First-principles data

| Crystal | Method | Remark | Result |
|---|---|---|---|
| gas-phase reaction In(NMe2)2(OH) → In(NMe2)2 + OH | PBE0-D3(BJ) | not checked against measurements | bond dissociation enthalpy at 298 K 337.0 kJ/mol; reaction entropy at 298 K and 1 bar 138 J/(mol K) |
| the gas-phase reaction SiH → Si + H | PBE0-D3(BJ) | - | bond dissociation enthalpy at 298 K 291.5 kJ/mol; reaction entropy at 298 K and 1 bar 85 J/(mol K) |
| the gas-phase reaction In(NHtBu)3 → In(NHtBu)2 + NHtBu | PBE0-D3(BJ) | not checked against measurements | bond dissociation enthalpy at 298 K 255.2 kJ/mol; reaction entropy at 298 K and 1 bar 199 J/(mol K) |
| the gas-phase reaction Mo(CO)5(N2) → Mo(CO)4(N2) + CO | ωB97M(2)//PBE0-D3(BJ) | this method missed its lab check | bond dissociation enthalpy at 298 K 161.9 kJ/mol |
| the gas-phase reaction TiBr2 → TiBr + Br | ωB97M(2)//PBE0-D3(BJ) | - | bond dissociation enthalpy at 298 K 430.9 kJ/mol |
| gas-phase reaction AsMe2(iPr) → AsMe2 + iPr | PBE0-D3(BJ) | - | bond dissociation enthalpy at 298 K 239.9 kJ/mol; reaction entropy at 298 K and 1 bar 197 J/(mol K) |
| gas-phase reaction TiCl3(NMe2) → TiCl3 + NMe2 | ωB97M-V//PBE0-D3(BJ) | not checked against measurements; unsure, as CCSD(T) disagrees | bond dissociation enthalpy at 298 K 280.7 kJ/mol; Gibbs energy of reaction at 298 K and 1 bar 227 kJ/mol; Gibbs energy of reaction at 500 K and 1 bar 191 kJ/mol; Gibbs energy of reaction at 700 K and 1 bar 155 kJ/mol |
| the gas-phase reaction ZrMe → Zr + Me | CCSD(T)//PBE0-D3(BJ) | not checked against measurements; a ground state's spin is unsure; spin-orbit coupling is treated only roughly | bond dissociation enthalpy at 298 K 247.3 kJ/mol |
| gas-phase reaction BCl2Br → BClBr + Cl | r²SCAN-D4//PBE0-D3(BJ) | not checked against measurements | bond dissociation enthalpy at 298 K 478.4 kJ/mol |
| the gas-phase reaction AlCl2(OCH2CF3) → AlCl2 + OCH2CF3 | CCSD(T)//PBE0-D3(BJ) | not checked against measurements | bond dissociation enthalpy at 298 K 497.7 kJ/mol |
| gas-phase reaction Rh(C5Me5)(CO)2 → Rh(C5Me5)(CO) + CO | PBE0-D3(BJ) | not checked against measurements; a ground state's spin is unsure | bond dissociation enthalpy at 298 K 236.2 kJ/mol; reaction entropy at 298 K and 1 bar 159 J/(mol K) |
| gas-phase reaction PMe2Ph → PMe2 + Ph | ωB97M(2)//PBE0-D3(BJ) | not checked against measurements | bond dissociation enthalpy at 298 K 360.9 kJ/mol |
| gas-phase reaction SbCl3(NHMe2) → SbCl3 + HNMe2 | ωB97M(2)//PBE0-D3(BJ) | not checked against measurements | bond dissociation enthalpy at 298 K 58.7 kJ/mol |
| the gas-phase reaction Hf(NH2)3(NMe2) → Hf(NH2)3 + NMe2 | r²SCAN-D4//PBE0-D3(BJ) | not checked against measurements; a structure keeps a stray imaginary mode | bond dissociation enthalpy at 298 K 359.4 kJ/mol |
| gas-phase reaction NbF5(NHMe2) → NbF5 + HNMe2 | PBE0-D3(BJ) | not checked against measurements | bond dissociation enthalpy at 298 K 125.5 kJ/mol; reaction entropy at 298 K and 1 bar 165 J/(mol K) |
| gas-phase reaction Pd(allyl)2 → Pd(allyl) + allyl | PBE0-D3(BJ) | not checked against measurements | bond dissociation enthalpy at 298 K 288.9 kJ/mol; reaction entropy at 298 K and 1 bar 208 J/(mol K) |